{"formula": "Y3Mg3Ag2Ga", "sg": "P-62m", "xc": "r²SCAN", "C_abs/V of a small sphere in water (400–700 nm) [μm²/μm³]": 22, "C_abs/V of a small sphere in water (700–1350 nm) [μm²/μm³]": 5.5}
{"formula": "BaAu2InSe4", "sg": "I222", "xc": "r²SCAN+rVV10", "main component V_zz of the EFG tensor at Ba [×10²¹ V/m²]": -0.97, "EFG asymmetry parameter η at the Ba site": 0.78, "magnitude of e²qQ/h at the Ba site [MHz]": 5.54, "highest ν_NQR(Ba) [MHz]": 3.04, "main component V_zz of the EFG tensor at In [×10²¹ V/m²]": -0.61, "EFG asymmetry parameter η at the In site": 0.77}
{"formula": "Y2NiSb2", "sg": "P63/mmc", "xc": "r²SCAN", "ħω_p [eV]": 1.73, "root mean square (RMS) electron velocity on the Fermi surface [×10⁵ m/s]": 3.81, "bulk resistivity × electron mean free path [×10⁻¹⁶ Ω m²]": 68.4, "plasma frequency along the direction where it is lowest [eV]": 1.37, "maximum plasma energy ħω_p [eV]": 1.88, "best-axis ρλ [×10⁻¹⁶ Ω m²]": 61.4}
{"formula": "La2RuZn16", "sg": "R3m, No. 160", "xc": "r²SCAN", "L* (CIELAB colour)": 84, "color coordinate a*": -1, "CIELAB yellow-blue coordinate b*": 4, "C*_ab": 4}